compound; space group; case; functional; remark; result; experimental value
tetragonal Co₅As; P4/mmm; -; DFT-r2SCAN; -; B_0 132 GPa; -
rhombohedral Mn₄AlN₅; R3̄m; -; DFT-r2SCAN; -; "largest atomic magnetic moment 3.31 μB; saturation magnetic polarisation J_s 0.00 T; absolute value of the spin polarization at E_F 0.00 %; lowest energy among non-FM spin configurations, referenced to FM -107 meV per magnetic atom"; -
tetragonal Ag₂CdGeO₄; I4̄2m; face: (0 0 1); r²SCAN, with faces that a learned potential relaxed and DFT didn't; -; formation energy of a 5 nm nanoparticle from MLIP-relaxed slabs (no DFT relaxation) -0.928 eV atom⁻¹; -
Mg3Sc6Zr2Te14Se2; R3m; -; DFT-HSE06; -; calculated energy gap 0.80 eV; -
hexagonal MoBe₂; P6₃/mmc; -; DFT-r2SCAN; -; "majority-minus-minority spin polarisation of the current 0.00 %; smallest unscreened plasma frequency for any polarisation direction 2.61 eV; ω_p (maximum over directions) 3.23 eV; ρλ 25.8 10⁻¹⁶ Ω m²; best-axis resistivity scaling figure of merit ρ_0 × λ 20.5 10⁻¹⁶ Ω m²; highest ρλ among the transport axes 29.6 10⁻¹⁶ Ω m²"; -
cubic trimagnesium dinitride (Mg₃N₂); Ia3̄; -; DFT-HSE06; -; calculated energy gap 2.75 eV; band gap = 2.8 eV (anti-bixbyite)
Zr2Sb; I4/mmm; interstitial O; DFT-r2SCAN; in a cell of 12 atoms; "E_bind (single O interstitial) 4.45 eV; volume change on inserting one O atom 5.8 Å³"; -
orthorhombic HgCd₂SeS₂; Cmc2₁; (1 0 0) surface; r²SCAN+rVV10; -; specific surface energy 0.39 J m-2; -